Calculated properties

Q: What does RPBE//r2SCAN+rVV10 give for the reaction SiHCl3(g) → SiHCl2* + Cl* (dissociative adsorption; the two halves go to the two atoms of one dimer) at whichever two nearby dimer atoms give the lowest path (bare Si and bare Si) on clean Si(001)-2×1, strained by +3.0% in its plane (2.51 nm² cell) (remark: not checked against measurements)?
A: The reactant adsorption energy (negative if bound) is 0.16 eV and the reaction energy relative to the separated reactants is -1.60 eV.